## Fe4NiIr7 (P-3m1)
r²SCAN results
mean Bader basin volume (Fe): 10.2 Å³
mean Bader basin volume (Ni): 10.4 Å³
mean Bader basin volume (Ir): 15.6 Å³